Calculated properties

HSE06+D3 predicts that Xe (space group Fm-3m) (R-3m starting geometry) has a density ρ of 3.011 g/cm³, a mean NN distance of 4.678 Å, an a of 6.616 Å and a smallest separation between any xenon atom and another atom of 4.678 Å. As measured, it has a = 6.24 Å (fcc, 88 K). As measured, Xe (solid, Fm-3m) has a density of 3.78 g/cm³ (solid, cryogenic).

rev-vdW-DF2 predicts that Sb₄O₂S₂TeSe (space group P-1) (P-1-type order, 67% pairs of dissimilar atoms) has a formation energy per atom of -0.66 eV per atom.

MACE-MPA-0 (machine-learned potential) gives CrCu₃Te₄ (space group P-43m) a volume of 26.9 Å3/atom.

DFT (PBEsol) predicts that Mg₃ZnPb₂S₄Se₂ (space group P1) (at the lattice parameters of Mg₃ZnCd₂S₄Se₂) has a mean NN distance of 2.437 Å and a mean bond length between the Pb site and its 4 nearest neighbours of 2.872 Å.